DFT results

Task: estimate the DFT-PBEsol result for a (100)-cut slab of AlCaSiZn2 (about 12 Å thick ({100} on the underlying tetragonal axes), with Ba for the outermost Ca).
Answer: ⟨dNN⟩ 2.600 Å, out-of-plane distance between the outermost atoms 10.86 Å and minimum distance d_min from a substitution site to any atom in the rest of the slab 3.317 Å

Q: What does DFT-PBEsol give for a (100)-cut slab of GeLaTa (about 8 Å thick (on the ordered crystal's own axes), with Y for the outermost La)?
A: The ⟨dNN⟩ is 2.776 Å, the out-of-plane distance between the outermost atoms is 6.183 Å and the minimum distance d_min from a substitution site to any atom in the rest of the slab is 2.948 Å.

Q: What does DFT-PBEsol give for a (001)-cut slab of InTi3 (about 10 Å thick ({10-10} on the underlying hexagonal axes), with Al for the outermost In)?
A: The ⟨dNN⟩ is 2.780 Å, the out-of-plane distance between the outermost atoms is 8.609 Å and the minimum distance d_min from a substitution site to any atom in the rest of the slab is 2.748 Å.

Q: What does DFT-PBEsol give for the (110) facet of Mn4Nb5W (space group P4/mmm) (8.7 Å film)?
A: The ⟨dNN⟩ is 2.562 Å, the height difference between the highest and lowest nuclei in the film is 6.656 Å and the min. internuclear distance is 2.472 Å.

Task: estimate the DFT-HSE06 result for the (010) facet of Lu2S2Te (space group Immm) (10.4 Å film).
Answer: ⟨dNN⟩ 2.680 Å, height difference between the highest and lowest nuclei in the film 8.930 Å and min. internuclear distance 2.560 Å

Task: estimate the DFT-r2SCAN result for the (010) facet of Bi2Rh (space group P2_1/c) (13.6 Å film).
Answer: ⟨dNN⟩ 2.671 Å, height difference between the highest and lowest nuclei in the film 12.34 Å and min. internuclear distance 2.590 Å

Task: estimate the r2SCAN+D3(BJ) result for a sheet of 2H-SnS2 (space group P-3m1) (2 layers).
Answer: ⟨dNN⟩ 2.569 Å, out-of-plane distance between the outermost atoms 8.890 Å and average interlayer spacing 5.961 Å

Q: What does DFT-r2SCAN give for the (11-20) facet of F6KRh (space group R-3) (11.2 Å film)?
A: The ⟨dNN⟩ is 1.975 Å, the height difference between the highest and lowest nuclei in the film is 10.52 Å and the min. internuclear distance is 1.833 Å.

Task: estimate the DFT-r2SCAN result for the (11-20) facet of Hf3RhS6 (space group R-3) (12.1 Å film).
Answer: ⟨dNN⟩ 2.432 Å, height difference between the highest and lowest nuclei in the film 12.07 Å and min. internuclear distance 2.350 Å

Q: What does DFT-r2SCAN give for the (100) surface of Ba5Sr4 (space group I4/mmm) (7.2 Å film)?
A: The ⟨dNN⟩ is 4.282 Å, the height difference between the highest and lowest nuclei in the film is 4.979 Å and the min. internuclear distance is 4.214 Å.

Q: What does DFT-r2SCAN give for the (001) facet of B3TaV (space group Cmcm) (7.6 Å film)?
A: The ⟨dNN⟩ is 1.983 Å, the height difference between the highest and lowest nuclei in the film is 6.194 Å and the min. internuclear distance is 1.730 Å.

Q: What does DFT-PBEsol give for the (11-20) facet of BrEu2P (space group R-3m) (8.4 Å film)?
A: The ⟨dNN⟩ is 2.856 Å, the height difference between the highest and lowest nuclei in the film is 6.278 Å and the min. internuclear distance is 2.799 Å.

Task: estimate the DFT-r2SCAN result for the (100) surface of Ti2RuCoSi2 (space group Pmn21) (3.8 Å film).
Answer: ⟨dNN⟩ 2.272 Å, height difference between the highest and lowest nuclei in the film 2.538 Å and min. internuclear distance 2.217 Å

Task: estimate the DFT-r2SCAN result for the (010) surface of Mn3Ru2CoAs3 (space group Amm2) (11.0 Å film).
Answer: ⟨dNN⟩ 2.462 Å, height difference between the highest and lowest nuclei in the film 9.786 Å and min. internuclear distance 2.338 Å

Q: What does DFT-r2SCAN give for the (100) facet of IrTi4Zr (space group C2/m) (4.0 Å film)?
A: The ⟨dNN⟩ is 2.599 Å, the height difference between the highest and lowest nuclei in the film is 2.308 Å and the min. internuclear distance is 2.576 Å.

Q: What does DFT-PBEsol give for the (110) surface of Hf2NiAg3 (space group P4mm) (9.7 Å film)?
A: The ⟨dNN⟩ is 2.690 Å, the height difference between the highest and lowest nuclei in the film is 7.362 Å and the min. internuclear distance is 2.508 Å.

Task: estimate the r2SCAN+D3(BJ) result for a 2D form of HfSe6TiV (space group Cm) (1 layer).
Answer: ⟨dNN⟩ 2.552 Å, out-of-plane distance between the outermost atoms 3.183 Å, a-axis lattice constant 3.572 Å and lattice parameter b 18.51 Å

Task: estimate the DFT-PBEsol result for the (100) surface of TlNi3O6 (space group C2/m) (9.4 Å film).
Answer: ⟨dNN⟩ 1.916 Å, height difference between the highest and lowest nuclei in the film 9.248 Å and min. internuclear distance 1.786 Å

Q: What does DFT-r2SCAN give for the (100) facet of P2PdRb2 (space group Cmcm) (13.0 Å film)?
A: The ⟨dNN⟩ is 2.692 Å, the height difference between the highest and lowest nuclei in the film is 11.49 Å and the min. internuclear distance is 2.174 Å.

Q: What does DFT-r2SCAN give for the (001) facet of MgY2 (space group Cmcm) (8.1 Å film)?
A: The ⟨dNN⟩ is 3.285 Å, the height difference between the highest and lowest nuclei in the film is 5.468 Å and the min. internuclear distance is 3.230 Å.

Q: What does DFT-PBEsol give for a (311)-cut slab of Ag (about 10 Å thick, with Pt for the outermost Ag)?
A: The ⟨dNN⟩ is 2.723 Å, the out-of-plane distance between the outermost atoms is 7.966 Å and the minimum distance d_min from a substitution site to any atom in the rest of the slab is 2.696 Å.

Q: What does DFT-r2SCAN give for the (110) facet of Au4Mg3Zn (space group P4/mmm) (6.9 Å film)?
A: The ⟨dNN⟩ is 2.760 Å, the height difference between the highest and lowest nuclei in the film is 4.782 Å and the min. internuclear distance is 2.729 Å.

Q: What does DFT-r2SCAN give for the (001) facet of CoPdY4 (space group C2/c) (7.6 Å film)?
A: The ⟨dNN⟩ is 2.658 Å, the height difference between the highest and lowest nuclei in the film is 5.713 Å and the min. internuclear distance is 2.524 Å.

Q: What does DFT-r2SCAN give for the (001) facet of ScTi3 (space group Pmmn) (10.4 Å film)?
A: The ⟨dNN⟩ is 2.829 Å, the height difference between the highest and lowest nuclei in the film is 9.151 Å and the min. internuclear distance is 2.763 Å.

Task: estimate the DFT-HSE06 result for the (11-20) facet of AsCdGaS (space group R3m) (12.1 Å film).
Answer: ⟨dNN⟩ 2.400 Å, height difference between the highest and lowest nuclei in the film 10.60 Å and min. internuclear distance 2.259 Å

Task: estimate the DFT-r2SCAN result for the (11-20) facet of Ir2Rh7 (space group P-31m) (9.3 Å film).
Answer: ⟨dNN⟩ 2.620 Å, height difference between the highest and lowest nuclei in the film 8.267 Å and min. internuclear distance 2.601 Å

Task: estimate the DFT-PBEsol result for the (010) surface of YAsSe (space group Pnma) (3.9 Å film).
Answer: ⟨dNN⟩ 2.677 Å, height difference between the highest and lowest nuclei in the film 3.281 Å and min. internuclear distance 2.583 Å

Task: estimate the DFT-r2SCAN result for the (001) facet of AlCr4Te8 (space group F-43m) (16.6 Å film).
Answer: ⟨dNN⟩ 2.660 Å, height difference between the highest and lowest nuclei in the film 14.48 Å and min. internuclear distance 2.597 Å

Task: estimate the DFT-r2SCAN result for the (110) facet of Au8Pd (space group I4/mmm) (6.1 Å film).
Answer: ⟨dNN⟩ 2.850 Å, height difference between the highest and lowest nuclei in the film 4.021 Å and min. internuclear distance 2.847 Å

Task: estimate the DFT-r2SCAN result for the (101) facet of CaPd4Sn2 (space group I4/mcm) (8.7 Å film).
Answer: ⟨dNN⟩ 2.690 Å, height difference between the highest and lowest nuclei in the film 8.106 Å and min. internuclear distance 2.608 Å

Q: What does DFT-HSE06 give for the (010) facet of Cu2MgSe3SiTe (space group Cm) (4.1 Å film)?
A: The ⟨dNN⟩ is 2.400 Å, the height difference between the highest and lowest nuclei in the film is 3.652 Å and the min. internuclear distance is 2.335 Å.

Task: estimate the DFT-r2SCAN result for the (10-10) facet of Cu5Mg (space group R32) (6.5 Å film).
Answer: ⟨dNN⟩ 2.455 Å, height difference between the highest and lowest nuclei in the film 5.665 Å and min. internuclear distance 2.391 Å